amorphous indium gallium zinc oxide with an atomic ratio of In:Ga:Zn = 1:2:1, In atom (with a share of the trapped electrons; neighbours O at 2.21, 2.26 and 2.31 Å; nearest metal Zn at 2.75 Å; 1.64 Å from the defect) at an O vacancy holding one H (charge -1; as H on metal; the missing O was bonded to 1 In, 1 Ga and 1 Zn; nearest metals In at 1.6 Å, Zn at 1.9 Å, Ga at 2.1 Å, Ga at 3.1 Å and Ga at 3.3 Å) by LAK on r2SCAN geometries (remark: such values missed their lab check, which had only other elements; a learned potential made the glass; it may ionize in a larger cell; metals trap two of the electrons, and in HSE06 such forms are almost never as stable as charge +1; includes a lasting rearrangement of the glass) → ¹¹⁵In nuclear quadrupole coupling constant (C_Q) -242 MHz, EFG asymmetry parameter η 0.33
a-In-Zn-O (cation ratio In:Zn = 5:1), O atom (bonded to 4 In; 3.97 Å from the defect) at interstitial H (charge -1; as H on metal; nearest metals In at 1.9 Å, In at 2.0 Å, Zn at 2.7 Å, In at 3.2 Å and In at 3.4 Å) by LAK on r2SCAN geometries (remark: such values missed their lab check; a learned potential made the glass; usually not the lowest form at this charge; the sign means little, as η is near 1) → ¹⁷O quadrupole coupling constant (C_Q) -1.87 MHz
GB diffusion of Co in the Σ5 (210)[001] symmetric tilt GB of fcc Ir by DFT (PBEsol) (remark: the same calculation in r2SCAN missed its lab check) → [001] diffusion activation energy, migration plus any defect formation 2.48 eV, [1-20] diffusion activation energy, migration plus any defect formation 3.20 eV, activation energy in the easiest direction minus the bulk value -1.88 eV, difference between grain-boundary and bulk activation energies plus segregation energy (lowest-barrier direction) -2.09 eV
a single S adatom on monolayer h-BN by rev-vdW-DF2 (remark: the same calculation in r2SCAN+rVV10 missed its lab check on barriers; the search for paths was incomplete; assumes that the spin changes freely along the path) → Ed (hopping, easiest direction) 0.693 eV
aqueous cleavage of the Si-O bond of Si-OH at a corner of the cage Si4O6, whose other corners bear H (a cluster model of SiO2) by OH⁻, microsolvated by 3 extra waters, 1 mol/L etchant, associative route by B3LYP-D4/C-PCM (remark: this method missed its lab check) → Gibbs free energy rise ΔG (25 °C, between the two barrier-defining points of ωB97M-V) 68.7 kJ mol⁻¹
sphalerite (ZnS), interstitial H atom (Hᵢ), charge -1, C2v symmetry, local vibrational mode: the 2nd highest of 3 by r2SCAN meta-GGA → fractional contribution of the defect's hydrogen atom to the kinetic energy of the mode 0.98, vibration angle of the defect's H atom from a ⟨100⟩ direction 0 °
HfN [Fm-3m], Br trapped at a vacancy of N by r2SCAN+rVV10 on rescaled r2SCAN geometries (remark: not checked against measurements; the small cell strains the interstitial, raising its energy) → log10 of the vacancy concentration per host atom required to trap 50% of the Br at 100 °C -78.0, log10 of the vacancy concentration per host atom required to trap 50% of the Br at 400 °C -43.0, log10 of the vacancy concentration per host atom required to trap 50% of the Br at 800 °C -26.8
C at the Σ5 twist boundary on the (001) plane of bcc W, interstitial, 1.99 solute atoms/nm² by PBEsol+SOC + Landauer transport (remark: the same calculation in r2SCAN missed its lab check on pure metals' clean boundaries; may not be converged) → increase in resistance-area product over the clean boundary -0.14 fΩ m², specific resistance 2.11 fΩ m², mean electron reflectivity 63.2 %, ballistic Landauer conductance per unit area 0.2994 ×10¹⁵ S/m²
theta-Al₂O₃, Co interstitial migration, path: the lowest for long-range travel along one line, charge 0 by DFT (PBEsol) (remark: not checked against measurements) → migration energy 0.07 eV
B atom replacing Si at the coincident-lattice interface between tetragonal MoSi₂(110) and the (001) face of TiN, 1.06 nm² of interface per solute atom, surface cell ratio 6:12, relative rotation 1.7°, residual TiN strain 2.7% / -3.8% by RPBE (remark: the same calculation in r2SCAN missed its lab check; an idealized interface, with no sites tried inside the TiN) → effect of solute on work of separation, per solute atom, Rice-Wang (positive = cohesion-enhancing, negative = embrittling), TiN-side fracture surface carrying the solute 2.17 eV
bare Co(0001), C atom (in CH3; bonded to 3 H, and to 3 Co of the surface; one of 3 alike) of the adsorbed product of the step AlMe* → Al* + Me* (earlier: AlMe3 monomer dissociates at its bond to Me, then the fragment gives Me to the face), coverage 1.19 per nm² by r2SCAN ΔSCF on r2SCAN+rVV10 geometries (remark: its lab check passed, but had no case like this; the product may have lower forms) → C 1s core-level binding energy (CLBE, Fermi-level reference, aligned to one measured peak) 283.88 eV
α-cristobalite SiO2(101) with 4.9 single silanols per nm², band of the O-H stretch of weakly hydrogen-bonded OH bonded to Si (the higher in wavenumber of 2 such; 4 modes per cell), 1.6 nm² cell by DFT (PBEsol) → mean length of the bonds involved in the stretch 0.979 Å
amorphous indium gallium zinc oxide with an atomic ratio of In:Ga:Zn = 4:2:3, metal with a share of the trapped electrons at an O vacancy holding one H (charge -1; with two electrons trapped on metals) by LAK on r2SCAN geometries (remark: such values missed their lab check; a learned potential made the glass; most sites may ionize in a larger cell; most sites are probably less stable than at charge +1) → arithmetic mean of the unsigned ⁶⁷Zn quadrupole couplings C_Q (eQV_zz/h) at 5 such zinc sites 16.4 MHz, smallest magnitude of C_Q = e²qQ/h for ⁶⁷Zn among 5 sites where the species is Zn 11.3 MHz, ⁶⁷Zn NMR quadrupolar coupling magnitude abs(C_Q), highest of 5 Zn sites 26.5 MHz, 1σ spread in the magnitude of C_Q(⁶⁷Zn) across 5 Zn sites 5.9 MHz
amorphous indium gallium zinc oxide with an atomic ratio of In:Ga:Zn = 2:1:2, O atom (bonded to 2 In and 1 Ga; 3.07 Å from the defect) at an O vacancy with one H 3.5 Å away (charge -1; as H on metal; the missing O was bonded to 2 In and 1 Zn; the metals nearest to the vacant site are In at 1.6 Å, Zn at 1.7 Å, Zn at 1.8 Å, In at 3.6 Å and Zn at 4.0 Å) by HSE06 on r2SCAN geometries (remark: such values missed their lab check; a learned potential made the glass; metals trap two of the electrons, and in HSE06 such forms are almost never as stable as charge +1) → ¹⁷O quadrupole coupling constant (C_Q) 3.81 MHz
melt-quenched amorphous InGaZnO₄ (quench rate 3 K/ps), nearest metal to an H on metal at interstitial H (charge -1) by LAK ΔSCF on r2SCAN geometries (remark: not checked against measurements; a learned potential made the glass; some sites include a lasting rearrangement of the glass; most sites probably have a lower form) → 1σ width of the Ga 2p core-level shift (CLS) distribution for the 7 sites where that species is Ga 0.12 eV, 1σ width of the Zn 2p core-level shift (CLS) distribution for the 16 sites where that species is Zn 0.23 eV
Si–O bond cleavage in SiF₃-OSn(OH)₃ (tin silicate cluster model) by HF₂⁻ in aqueous solution, microsolvated by 3 extra waters, 1 mol/L etchant, associative route by LC-ωPBE-D3(BJ)/SMD//B3LYP-D4 (remark: this method missed its lab check; includes the metal's uptake of water; the metal may hold too few waters; forms with a further bridge, which can be much lower, were left out) → free energy of the pre-reaction complex with respect to the isolated reactants at 25 °C -46.9 kJ mol⁻¹, ΔG(separated reactants → TS1) for Si-F formation with 2 H transfers at 25 °C -29.6 kJ mol⁻¹, Gibbs free energy of the first intermediate (adduct) relative to the separated reactants at 25 °C -53.6 kJ mol⁻¹, TS2 free energy vs. free reactants (2 H transfers, 25 °C) -33.5 kJ mol⁻¹, ΔG of the second intermediate vs. separated reactants (adduct, 25 °C) -49.5 kJ mol⁻¹, G_rel of TS3 (Si–O formation + H transfer, 25 °C, zero at isolated reactants) -28.3 kJ mol⁻¹
initially bare β-Si3N4(10-10), after adsorbing 2.3 HBr per nm², 1.32 nm² cell by r2SCAN+rVV10 (remark: a rebuilt layer, which a real surface needn't reach; from a provisional projection) → mean ICOHP per Br–Si bond, added Br with 1 Si neighbours -6.97 eV, average Br–Si ICOBI of added Br atoms coordinated to 1 Si 0.90
β-Ga₂O₃ [C2/m], substitutional Li on the Ga site (Li_{Ga}), charge -1, spin 1/2, on the Ga site with 4 O at a mean 1.84 Å, about Cs symmetry, nucleus: Ga with 4 O at 1.78 to 1.88 Å, 3.48 Å from the atom with the most spin, mean of 2 alike by r2SCAN on HSE06 geometries → site spin magnetisation (Voronoi-cell integration) -0.001 electrons
diffusion of the Ti vacancy along the Σ11 (113)[1-10] symmetric tilt grain boundary in rock-salt TiN by RPBE (remark: not checked against measurements; not relaxed in its magnetic state) → [1-10] migration barrier 1.24 eV, lowest activation energy for migration along the boundary minus that in the bulk -2.30 eV, migration barrier in the easiest direction minus the bulk's, plus the segregation energy -2.67 eV
surface reaction Co(CH₂CHCH₂)(CO)₃* → Co(CH₂CHCH)(CO)₃* + H* on silicon-terminated CoSi₂(111) precovered with 6.1 CH₂CHCH₂/nm², periodic surface cell of 1.49 square nanometres by harmonic transition-state theory on rev-vdW-DF2 (remark: this method missed its lab check on clean surfaces' barriers; the surface itself rearranges; may be too fast, as any rise to the separated fragments isn't counted) → base-10 logarithm of the forward reaction rate constant in s⁻¹ at 200 °C -11.5, base-10 logarithm of the forward reaction rate constant in s⁻¹ at 300 °C -7.5, base-10 logarithm of the forward reaction rate constant in s⁻¹ at 400 °C -4.6, log₁₀ of the reaction probability per gas-surface collision at 300 °C, without blocking by the layer -20.8
a Si dangling bond (backed by one Ge, one O and one Si) near the interface of SiO2 on Si0.5Ge0.5(001) strained to Si, 0.7 Å into the Si0.5Ge0.5 from interface 2, total charge 0, reaction: Si-H + HF → Si-F + H2 by RPBE (remark: one path at one site in one model; not checked against measurements) → IS energy vs. isolated neutral passivated site + HF(g) 0.56 eV, transition state (TS) energy with the non-interacting neutral passivated defect and HF gas molecule as the reference 1.73 eV, ΔE of reaction, isolated reactants to isolated products -0.78 eV
a-In-Ga-O (cation ratio In:Ga = 1:2), In atom (bonded to 6 O at 2.05 to 2.30 Å), defect-free, melt-quenched sample 6 by r2SCAN with semicore states (remark: such values missed their lab check, which had only other elements; a learned potential made the glass) → ¹¹⁵In nuclear quadrupole coupling constant (C_Q) -200 MHz
lanthanum- and gadolinium-doped Pca2_1 Hf₀.₅Zr₀.₅O₂ with the two dopants on 6.25% and 6.25% of the cation sites respectively and 3.12% of the O sites vacant for charge compensation, σ = 0, single SQS configuration, Hf₁₄Zr₁₄La₂Gd₂O₆₂ by r2SCAN+rVV10 → mean net Bader charge of La 2.15 e, mean net Bader charge of Hf 2.72 e, mean net Bader charge of Zr 2.68 e, mean net Bader charge of Gd 2.20 e, mean net Bader charge of O -1.36 e
AlAs [F-43m], held under 4 GPa hydrostatic compression by r2SCAN meta-GGA → lattice parameter a 5.586 Å [expt.: AlAs (cubic, F-43m) at ambient pressure: a = 5.661 Å (300 K)]